First-principles data

* an isolated pair of neutral Zn and Rh atoms, lowest electronic state found, relative to the separate atoms: scalar-relativistic LDA (remark: not checked against measurements) interatomic potential energy U(r) at r = 1.3 Å 32.40 eV, interatomic potential energy U(r) at r = 1.4 Å 19.53 eV, interatomic potential energy U(r) at r = 1.5 Å 11.35 eV, interatomic potential energy U(r) at r = 1.6 Å 6.150 eV, interatomic potential energy U(r) at r = 1.8 Å 0.765 eV, interatomic potential energy U(r) at r = 2 Å -1.400 eV
* cobalt–mercury neutral-atom pair in isolation, lowest-energy state found, with respect to the isolated atoms: scalar-relativistic LDA (remark: not checked against measurements) interatomic potential energy U(r) at r = 0.8 Å 448.9 eV, interatomic potential energy U(r) at r = 0.9 Å 272.3 eV, interatomic potential energy U(r) at r = 1 Å 170.9 eV, interatomic potential energy U(r) at r = 1.1 Å 109.4 eV, interatomic potential energy U(r) at r = 1.2 Å 70.61 eV, interatomic potential energy U(r) at r = 1.3 Å 45.35 eV
* neon–lead neutral-atom pair in isolation, lowest-energy state found, with respect to the isolated atoms: scalar-relativistic r2SCAN (remark: not checked against measurements; lacks spin-orbit coupling, which matters here) interatomic potential energy U(r) at r = 2.6 Å 0.050 eV, interatomic potential energy U(r) at r = 2.8 Å -0.010 eV
* carbon–manganese neutral-atom pair in isolation, lowest-energy state found, with respect to the isolated atoms: scalar-relativistic Hartree-Fock (remark: not checked against measurements) interatomic potential energy U(r) at r = 0.1 Å 10773.2 eV, interatomic potential energy U(r) at r = 0.125 Å 7528.6 eV, interatomic potential energy U(r) at r = 0.15 Å 5507.0 eV, interatomic potential energy U(r) at r = 0.2 Å 3177.1 eV, interatomic potential energy U(r) at r = 0.25 Å 1963.2 eV, interatomic potential energy U(r) at r = 0.3 Å 1287.0 eV